Computed values

Compound & Case & Theory & Remark & Initial-state Ga 1s binding-energy shift (relative to its element's mean in the defect-free film) [eV] & Initial-state Ga 1s binding-energy shift (relative to the same atom without the defect) [eV] \\
\hline
amorphous InGaZnO4 of low density (4.75 g/cm³) & Ga atom (bonded to 4 O; 3.03 Å from the defect) at interstitial H (charge -1; as H on metal; nearest metals Ga at 1.6 Å, In at 2.3 Å, Zn at 2.7 Å, Ga at 3.0 Å and Ga at 3.0 Å) & DFT-r2SCAN & not checked against measurements; a learned potential made the glass; usually not the lowest form at this charge; includes a lasting rearrangement of the glass; without the cell's charged background, about 0.2 eV higher per unit of positive charge; with the core hole its sign may differ & 0.18 & -0.05 \\